DFT results

With B3LYP-D4/C-PCM, we obtain for the second transition state in the aqueous oxidation of the Si-Si bond of SiH2(OH)-Si(SiH3)3 (a cluster model of silicon) by HO2⁻ (3 further explicit waters, etchant at 1 mol/L, multistep oxidation; at this point: Si-O forms, Si-Si breaks and O-O breaks) a silicon–silicon separation along the bond to the leaving group of 2.573 angstrom and an imaginary frequency (absolute value) of 239 cm⁻¹. Calculations on the first intermediate in the aqueous cleavage of the Si-Si bond of Si(OSiH3)2(SiH3)-SiH3 (a cluster model of silicon under its native oxide) by OH⁻ (3 further explicit waters, etchant at 1 mol/L, associative path; at this point: adduct) with B3LYP-D4/C-PCM yield a silicon–silicon separation along the bond to the leaving group of 2.361 angstrom. With B3LYP-D4/C-PCM, we obtain for the second transition state in the aqueous oxidation of the Si-Si bond of Si(OH)3-SiH3 (a cluster model of silicon) by peracetic acid (3 further explicit waters, etchant at 1 mol/L, multistep oxidation; at this point: Si-O forms, Si-Si breaks and O-O breaks) a silicon–silicon separation along the bond to the leaving group of 2.427 angstrom and an imaginary frequency (absolute value) of 376 cm⁻¹. With B3LYP-D4/C-PCM, we obtain for the third transition state in the aqueous cleavage of the Si-Si bond of SiH(SiH3)2-SiH3 (a cluster model of silicon) by NH2O⁻ (3 further explicit waters, etchant at 1 mol/L, associative path; at this point: Si-O forms and H transfer) a silicon–silicon separation along the bond to the leaving group of 4.374 angstrom, an imaginary frequency (absolute value) of 1090 cm⁻¹, a bond-forming Si–O distance of 2.276 angstrom and an angle between the forming bond and the leaving-group bond of 42 deg. With B3LYP-D4/C-PCM, we obtain for the first intermediate in the aqueous cleavage of the Si-Si bond of Si(OSiH3)3-SiH3 (a cluster model of silicon under its native oxide) by F⁻ (3 further explicit waters, etchant at 1 mol/L, associative path; at this point: adduct) a silicon–silicon separation along the bond to the leaving group of 2.350 angstrom, an interatomic distance between Si and F in the new bond of 1.768 angstrom and an angle of the new bond relative to the bond to the leaving group of 85 deg. Calculations on the first transition state in the aqueous oxidation of the Si-Si bond of SiH-Si across the dimer of a nine-atom cage cut from Si(100) and capped with H (a cluster model of silicon) by H2O2 (3 further explicit waters, etchant at 1 mol/L, multistep oxidation; at this point: Si-O forms and 2 H transfers) with B3LYP-D4/C-PCM yield a silicon–silicon separation along the bond to the leaving group of 2.379 angstrom and an imaginary frequency (absolute value) of 378 cm⁻¹. With B3LYP-D4/C-PCM, we obtain for the second transition state in the aqueous cleavage of the Si-Si bond of Si(SiH3)(PH2)(OH)-SiH3 (a cluster model of silicon with phosphorus) by OH⁻ (3 further explicit waters, etchant at 1 mol/L, associative path; at this point: Si-Si breaks) a silicon–silicon separation along the bond to the leaving group of 3.171 angstrom and an imaginary frequency (absolute value) of 40 cm⁻¹. Calculations on the intermediate in the aqueous oxidation of the Si-Si bond of Si(SiH3)2(OH)-SiH3 (a cluster model of silicon) by peracetic acid with HF (3 further explicit waters, etchant at 1 mol/L, its parts already together, multistep oxidation; at this point: adduct) with B3LYP-D4/C-PCM yield a silicon–silicon separation along the bond to the leaving group of 2.373 angstrom. With B3LYP-D4/C-PCM, we obtain for the first intermediate in the aqueous cleavage of the Si-Si bond of Si(OH)-Si at a corner of a ten-atom cage cut from silicon and capped with H, as on a (111) face (a cluster model of silicon) by F⁻ (3 further explicit waters, etchant at 1 mol/L, associative path; at this point: adduct) a silicon–silicon separation along the bond to the leaving group of 2.494 angstrom, an interatomic distance between Si and F in the new bond of 1.825 angstrom and an angle of the new bond relative to the bond to the leaving group of 174 deg. Calculations on the reactant complex of the gas-phase oxidative addition Mo(CH2CHCH2)Cp(CO) + Si2H6 → Mo(CH2CHCH2)(SiH3)2Cp(CO) (S = 0) with ωB97X-D3(BJ) yield a breaking Si–Si bond length of 2.35 angstrom, a breaking Si–Si bond order from Mayer analysis of 0.93, a r(Mo–Si) for the shorter of the bonds formed in the reaction of 2.54 angstrom, a Mayer bond order of the shorter Mo-Si bond formed in the reaction of 0.70, a Mo-Si distance, longer of the reaction's new bonds of 4.11 angstrom and a Mo-Si Mayer index, longer of the reaction's new bonds of 0.03. Calculations on the first intermediate in the aqueous cleavage of the Si-Si bond of Si(OH)F2-SiH3 (a cluster model of silicon) by HF2⁻ (3 further explicit waters, etchant at 1 mol/L, associative path; at this point: adduct) with B3LYP-D4/C-PCM yield a silicon–silicon separation along the bond to the leaving group of 2.348 angstrom. Calculations on the first transition state in the aqueous cleavage of the Si-Si bond of Si(OH)-Si across the dimer of a nine-atom cage cut from Si(100) and capped with H (a cluster model of silicon) by water (3 further explicit waters, in pure water, direct path with no adduct; at this point: Si-O forms, Si-Si breaks and H transfer) with B3LYP-D4/C-PCM yield a silicon–silicon separation along the bond to the leaving group of 2.826 angstrom, an imaginary frequency (absolute value) of 584 cm⁻¹, a bond-forming Si–O distance of 1.857 angstrom and an angle between the forming bond and the leaving-group bond of 173 deg. Calculations on the second transition state in the aqueous cleavage of the Si-Si bond of SiH(SiH3)2-SiH3 (a cluster model of silicon) by water (helped by NH3) (3 further explicit waters, etchant at 1 mol/L, associative path; at this point: Si-Si breaks) with B3LYP-D4/C-PCM yield a silicon–silicon separation along the bond to the leaving group of 2.981 angstrom and an imaginary frequency (absolute value) of 73 cm⁻¹. Calculations on the fourth transition state in the aqueous oxidation of the Si-Si bond of SiH(SiH3)F-SiH3 (a cluster model of silicon) by HO2⁻ (3 further explicit waters, etchant at 1 mol/L, multistep oxidation; at this point: Si-O forms, Si-Si breaks, O-O breaks and H transfer) with B3LYP-D4/C-PCM yield a silicon–silicon separation along the bond to the leaving group of 2.471 angstrom and an imaginary frequency (absolute value) of 387 cm⁻¹. With B3LYP-D4/C-PCM, we obtain for the second transition state in the aqueous cleavage of the Si-Si bond of Si(OH)-Si under the dimer of a nine-atom cage cut from Si(100) and capped with H (a cluster model of silicon) by F⁻ (3 further explicit waters, etchant at 1 mol/L, associative path; at this point: Si-Si breaks) a silicon–silicon separation along the bond to the leaving group of 3.454 angstrom and an imaginary frequency (absolute value) of 63 cm⁻¹. Calculations on the gas-phase silylation SiH2Cl2 + SiH2Cl2 → SiH2ClSiHCl2 + HCl with ωB97X-D3(BJ) yield a Si-Si distance (new bond in the first product) of 2.32 Å, a Si-Si Mayer bond order (new bond in the first product) of 0.91, a q(Si) at the reaction center of product 1 (Hirshfeld) of 0.25 e, a length of the newly formed H–Cl bond in the second product of 1.28 angstrom and a H-Cl Mayer BO (bond formed, product 2) of 0.99. Calculations on the intermediate in the aqueous oxidation of the Si-Si bond of Si(SiH3)2(OH)-SiH3 (a cluster model of silicon) by H2O2 with NH3 (3 further explicit waters, etchant at 1 mol/L, its parts already together, multistep oxidation; at this point: adduct) with B3LYP-D4/C-PCM yield a silicon–silicon separation along the bond to the leaving group of 2.367 angstrom. With ωB97X-D3(BJ), we obtain for the gas-phase oxidative addition MoCp2 + Si2H6 → Mo(SiH3)2Cp2 an interatomic distance across the former Si–Si bond in the product of 3.12 angstrom, a Mayer bond order of the broken Si–Si bond in the product of 0.05, a Mo-Si distance in the product (new bond) of 2.49 angstrom and a Hirshfeld charge on Mo in the product of 0.30 e. Calculations on the third transition state in the aqueous cleavage of the Si-Si bond of Si(OH)-Si under the dimer of a nine-atom cage cut from Si(100) and capped with H (a cluster model of silicon) by HF (3 further explicit waters, etchant at 1 mol/L, associative path; at this point: 2 H transfers) with B3LYP-D4/C-PCM yield a silicon–silicon separation along the bond to the leaving group of 3.913 angstrom and an imaginary frequency (absolute value) of 903 cm⁻¹. Calculations on the second transition state in the aqueous cleavage of the Si-Si bond of Si(OSiH3)(SiH3)(OH)-SiH3 (a cluster model of silicon with oxygen) by OH⁻ (3 further explicit waters, etchant at 1 mol/L, associative path; at this point: Si-Si breaks) with B3LYP-D4/C-PCM yield a silicon–silicon separation along the bond to the leaving group of 3.069 angstrom and an imaginary frequency (absolute value) of 76 cm⁻¹. Calculations on the first transition state in the aqueous cleavage of the Si-Si bond of SiH-Si at a corner of a ten-atom cage cut from silicon and capped with H, as on a (111) face (a cluster model of silicon) by F⁻ (3 further explicit waters, etchant at 1 mol/L, associative path; at this point: Si-F forms) with B3LYP-D4/C-PCM yield a silicon–silicon separation along the bond to the leaving group of 2.396 angstrom, an imaginary frequency (absolute value) of 87 cm⁻¹, a bond-forming Si–F distance of 2.414 angstrom and an angle between the forming bond and the leaving-group bond of 179 deg. With B3LYP-D4/C-PCM, we obtain for the first transition state in the aqueous cleavage of the Si-Si bond of SiH(SiH3)2-SiH3 (a cluster model of silicon) by F⁻ with NH4⁺ (3 further explicit waters, etchant at 1 mol/L, its parts already together, associative path; at this point: Si-F forms) a silicon–silicon separation along the bond to the leaving group of 2.342 angstrom, an imaginary frequency (absolute value) of 99 cm⁻¹, a bond-forming Si–F distance of 2.144 angstrom and an angle between the forming bond and the leaving-group bond of 86 deg. With B3LYP-D4/C-PCM, we obtain for the first intermediate in the aqueous cleavage of the Si-Si bond of SiHF2-SiH3 (a cluster model of silicon) by HF2⁻ (3 further explicit waters, etchant at 1 mol/L, associative path; at this point: adduct) a silicon–silicon separation along the bond to the leaving group of 2.356 angstrom. With B3LYP-D4/C-PCM, we obtain for aqueous-phase SiH2(OH)-SiF3 (initial state, bond at the dash not yet attacked) a silicon–silicon separation along the bond to the leaving group of 2.350 angstrom.